Simulation summary

r²SCAN+rVV10 gives the etch step (*Si)(*SiH)SiI2 → the surface without it + SiI2(g) (SiI2 leaving; once the site has reacted with 1 HI) on slab of Si(110) whose top-layer atoms are each capped with one H (1.25 nm² cell) a Si-Si distance at the transition state (a bond that the reaction breaks, shorter of two) of 2.54 Å, a Si-Si distance at the transition state (a bond that the reaction breaks, longer of two) of 4.06 Å and a lower bound on the imaginary frequency of the transition state of 240 1/cm.